{"formula": "AuAl₂", "sg": "Fm-3m", "case": "unsupported (110) film with a thickness of 0.85 nm, made, 4-layer slab at 300 K, current in the [1-10] direction", "xc": "PBEsol + non-self-consistent spin-orbit coupling on rescaled r2SCAN geometries", "remark": "not checked against measurements", "Sharvin conductance per unit width [G₀/nm]": 6.96, "ballistic conductance normalised to cross-sectional area [×10¹⁵ S/m²]": 0.635, "Sharvin conductance per unit area relative to the bulk value": 0.954, "conductivity normalised by its bulk value at the same constant τ": 0.680}
{"formula": "Al₃Zr", "sg": "I4/mmm", "case": "unsupported (101) film with a thickness of 1.22 nm, made, D0₂₃ structure, symmetric Al-terminated slab of 25 layers, cut 0.49 Å above the next Al atomic plane, T = 300 K, transport direction [1-1-1]", "xc": "PBEsol on rescaled r2SCAN geometries", "remark": "not checked against measurements", "Sharvin conductance per unit width [G₀/nm]": 4.49, "ballistic conductance normalised to cross-sectional area [×10¹⁵ S/m²]": 0.287, "Sharvin conductance per unit area relative to the bulk value": 0.910, "conductivity normalised by its bulk value at the same constant τ": 0.351}
{"formula": "TiSi₂", "sg": "Fddd", "case": "unsupported (010) film with a thickness of 0.62 nm, made, 9-atomic-layer slab, a shortest and c longest, Si termination on both sides, each cut 0.72 Å above the next Ti plane, ordered O overlayer adsorbed on the top side at a coverage of 4.9 atoms nm⁻², T = 300 K, I ∥ [100]", "xc": "RPBE on rescaled r2SCAN geometries", "remark": "not checked against measurements; very sensitive to the Fermi level", "Sharvin conductance per unit width [G₀/nm]": 1.62, "ballistic conductance normalised to cross-sectional area [×10¹⁵ S/m²]": 0.201, "Sharvin conductance per unit area relative to the bulk value": 0.304, "conductivity normalised by its bulk value at the same constant τ": 0.118, "ballistic conductance relative to the clean film along the same crystal direction": 0.406}
{"formula": "Cu₂Al₃", "sg": "P-3m1", "case": "unsupported (0001) film with a thickness of 2.99 nm, made, atomic layers: 30, termination: Al on Cu (both faces), unrelaxed first interlayer spacing: 0.95 Å, temperature: 300 K, current direction: [11-20]", "xc": "r2SCAN", "remark": "not checked against measurements; magnetic here, unlike the bulk, perhaps spuriously; another spin state competes", "width-normalized ballistic conductance at ΔEF = -0.2 eV [G₀/nm]": 22.3, "width-normalized ballistic conductance at ΔEF = -0.1 eV [G₀/nm]": 22.1, "width-normalized ballistic conductance at ΔEF = +0.1 eV [G₀/nm]": 19.8, "width-normalized ballistic conductance at ΔEF = +0.2 eV [G₀/nm]": 19.0}